Q: What does LDA give for neutral Tl_i in TlNaSbCl6 [No. 149] (supercell of 27 atoms)?
A: The electronic density of states near the Fermi level (within about 0.4 eV) is 0.017 states/eV per atom.

Task: estimate the HSE12s result for Ni2PdPtGe4 [No. 6].
Answer: electronic density of states near the Fermi level (within about 0.4 eV) 0.218 states/eV per atom